First-principles data

barium platinum nitride (BaPtN) (space group #131), V_N×, 24-atom supercell, elemental reference states | r²SCAN | defect formation energy: 2.16 eV
copper cadmium aluminum sulfide (CuCdAlS₃) (space group #8), (010) face, film thickness 5.7 Å | r²SCAN | electron affinity (EA): 4.00 eV
Hf3Zr2S6Se4 (space group P3m1), Sc substituting for Zr (next to 6 S), 1 in 6 | r2SCAN+rVV10 (remark: doubtful) | net μ_spin per cell: 0.164 Bohr magnetons | largest local spin magnetic moment μ_spin: 0.018 Bohr magnetons
AgCu9 (space group P4/mmm), (110) surface, 5.5 Å film | LDA | WF: 4.74 eV
PbO2 (space group Pnma), Ir substituting for Pb, 1 in 8 | r²SCAN | ΔE_sub: 0.37 eV
B2 PdCu (space group Pm-3m), Mg substituting for Cu, 1 in 16 | GGA-PBEsol | ΔE_sub: -1.59 eV
tetragonal Rb₂KInF₆, Si_In, site fraction 1/4 | HSE | theoretical maximum gap around the Fermi energy: 7.335 eV | theoretical HOMO-LUMO gap: 0.000 eV
Ta₂Mo₂CN (space group #164) | MACE-MPA-0 (machine-learned potential) | heat of formation: -0.36 eV per atom
CrAsSe (space group #29), Asᵢ×, 24-atom supercell | HSE (remark: doubtful: the moment doesn't fit the electron count, so bands are partly filled on this k-mesh) | theoretical HOMO-LUMO gap: 0.000 eV | net μ_spin per cell: 21.75 Bohr magnetons | largest local spin magnetic moment μ_spin: 3.253 Bohr magnetons
intermetallic Zr₂Ta₂Rh(110) surface (space group #139), film thickness 9.4 Å | r2SCAN+D3(BJ)+SOC | density of electronic states g(E) within roughly 0.2 eV on either side of the Fermi level: 0.824 states/eV per atom
L12 Ni3Sn (space group Pm-3m), Pb substituting for Sn, 1 in 8 | r²SCAN | unit cell dimension a: 3.701 Å | ⟨d_NN⟩ (dopant site, 12-fold coordination): 2.648 Å | relative change in mean atomic volume: 0.797 %
Rb₂Na₂Pb₄SbAs₃ (space group #8) | GGA-PBEsol (remark: doubtful: the gap is so narrow that the bands may be inverted) | CBM effective mass: 0.24 mₑ
niobium tungsten ruthenium oxide (Nb₂WRuO₈) (space group #65), (010) face, film thickness 10.3 Å | GGA-PBEsol | surface energy σ: 1.33 J m-2
scandium niobium vanadium oxide (Sc₂NbVO₈) (space group #38) | r²SCAN | median optical excitation energy: 7.433 eV | formation energy referenced to the Cmcm phases of ScVO₄ and ScNbO₄: 6.778 meV atom⁻¹
intermetallic Co₃PtNi₃(0001) surface (space group #176), film thickness 10.2 Å | HSE | density of electronic states g(E) within roughly 0.2 eV on either side of the Fermi level: 0.261 states/eV per atom | degree of spin polarisation around E_F: -13.11 % | largest local spin magnetic moment μ_spin: 2.357 Bohr magnetons
intermetallic Ti₂Co₇, (001)-oriented slab, ≈12-Å-thick layer | GGA-PBEsol | density of electronic states g(E) within roughly 0.2 eV on either side of the Fermi level: 1.283 states/eV per atom | degree of spin polarisation around E_F: -45.71 % | largest local spin magnetic moment μ_spin: 1.569 Bohr magnetons
intermetallic VPd₁₂Ag₃ (space group #123), v_Pd× (site 2 of 5), 32-atom supercell | MS-PBEl | density of electronic states g(E) within roughly 0.4 eV on either side of the Fermi level: 0.940 states/eV per atom
V₂SiN₂S₂ (space group #187), Siᵢ×, 28-atom supercell | GGA-PBEsol | theoretical HOMO-LUMO gap: 0.000 eV
intermetallic MgHfRh₄Zn₂ (space group #123), V_Zn× (site 2 of 2), 32-atom supercell, elemental reference states | r²SCAN | defect formation energy: 3.03 eV
intermetallic TaPt(110) surface (space group #129), film thickness 7.1 Å | r²SCAN | theoretical band gap E_g: 0.00 eV; vs expt.: bulk TaPt (phase not stated): band gap = 0 eV (a metal, no gap)
Cd₂Ge₂P₃As (space group #5), Si_As, site fraction 1/4 | MACE-MPA-0 (machine-learned potential) | ΔE_sub: 0.75 eV
intermetallic MgCoZn₁₂(110) surface (space group #12), film thickness 11.7 Å | GGA-PBEsol | WF: 4.38 eV
LiTiNO (space group Pmmn), neutral Li-on-Ti antisite, 32-atom cell | HSE | theoretical HOMO-LUMO gap: 0.000 eV
Sn4BiTe5 (space group R-3m), neutral Sn vacancy (site 1 of 2), 30-atom cell, from the pure elements | SevenNet-0 (machine-learned potential) | defect formation energy: 0.17 eV